hexagonal GaMn6ZrGe5 in P-6m2, Al_Ge (site 4 of 4), 1/15 substitution / r2SCAN meta-GGA / substitution energy 0.08 eV
orthorhombic Rh2SrSiGe in Cmme, Sb_Si, 1/6 substitution / rVV10 (remark: doubtful: it includes the strain energy of another functional's geometry) / substitution energy 0.73 eV
trigonal In5ScN6 in P31m, C_N (site 2 of 3), 1/18 substitution / vdW-DF-cx (remark: doubtful: it includes the strain energy of another functional's geometry) / substitution energy 3.93 eV
B2 W0.5Mo0.5, Ta_W, 1/16 substitution / PET-OMAD-S (machine-learned potential) / substitution energy -0.49 eV
monoclinic Sc3SiS2 in C2/m, Ti_Sc (site 1 of 2), 1/15 substitution / HSE06 hybrid DFT / substitution energy 1.52 eV
tetragonal NbTa2TiC4 in P4mm, Zr_Ta (site 1 of 2), 1/8 substitution / r2SCAN+SOC (remark: doubtful: it includes the strain energy of another functional's geometry) / substitution energy -0.54 eV
triclinic bismuth tantalate (BiTaO4) in P-1, Sb_Bi (site 2 of 2), 1/4 substitution / DFT (PBEsol) / substitution energy 0.33 eV
Ta5B2P in Fmmm, Co substituting for Ta (4-fold site), 1 in 20 / r2SCAN+rVV10 / substitution energy 0.71 eV